* A15 V3Ir [Pm-3n]: revTPSS lattice constant a 4.739 Å [experiment: a = 4.785 Å (Cr3Si type)]